First-principles data

crystal & space group & system & method & surface energy [J/m²] \\
\hline
NpAsTe & P4/nmm & (100)-oriented surface, 10.1 Å film & PBEsol & 1.06 \\
Co2PdNi5 & R3m & (11-20)-oriented surface, 3.8 Å film & PBEsol & 2.49 \\